Computed values

Q: What does r²SCAN give for CoGaAl2O6 (cobalt gallium aluminum oxide) (space group R3)?
A: The mass density is 5.26 g/cm³, the signed distance to the hull of all other phases (positive above) is 30 meV atom⁻¹ and the atomization energy per atom is 5.66 eV atom⁻¹.

Task: estimate the r²SCAN result for WNiPt (space group Imm2).
Answer: modulus of rigidity (G) 126 GPa and Young's modulus 331 GPa

Task: estimate the r²SCAN result for ReMo5SbTe7 (space group P1).
Answer: mass density 7.64 g/cm³, signed distance to the hull of all other phases (positive above) 40 meV atom⁻¹, atomization energy per atom 4.09 eV atom⁻¹ and DOS at the Fermi level 0.18 per eV per atom

Q: What does r²SCAN give for Re3B4 (space group Cmcm)?
A: The volume is 9.9 Å3/atom.